Within r²SCAN+rVV10, an F atom (bonded to C; F-C 1.35 Å; one of 3 alike) of intact adsorbed hexafluoroacetylacetone (enol) on clean C54-TiSi2(001) (coverage 0.64 per nm²) (remark: the thin slab distorts; the surface is metastable, as it has a lower form) is found to have a height above the adsorbate-free surface's top heavy atom of 3.1 Å.
An O atom (in C5MoO5; bonded to C, and to Mo of the surface; O-C 1.18 Å, O-surface Mo 2.46 Å) of reacted Mo(CO)6 (split into C5MoO5 (on Mo and O) and CO (on Mo)) on p(2×1)-O/Mo(110) (0.5 ML, threefold hollow) (coverage 0.89 per nm²) was studied in r²SCAN+rVV10 (remark: other products may be lower), where its height above the adsorbate-free surface's top heavy atom equals 1.3 Å.